Computed values

| Compound | Symmetry | Theory | Result |
|---|---|---|---|
| SrMgCu2 intermetallic | #166 | HSE06 hybrid DFT | density of states within about 0.2 eV of the Fermi level 0.411 states/eV per atom; mean Fermi velocity 8.151 10⁵ m/s; shear modulus (Hill average) 16.67 GPa; Young's modulus (Hill average) 43.42 GPa; elastic constant C11 73.93 GPa; elastic constant C12 39.97 GPa |
| La2Ni3Ge | P-6m2 | HSE06 hybrid DFT | density of states within about 0.2 eV of the Fermi level 0.450 states/eV per atom |
| V2ZrS5Te | #156 | PBEsol+SOC | density of states within about 0.2 eV of the Fermi level 0.548 states/eV per atom; largest spin moment on one atom 0.731 μB; largest orbital moment on one atom, in size 0.014 μB |
| HfNb3C4 | Pm-3m | WC | density of states within about 0.2 eV of the Fermi level 0.322 states/eV per atom |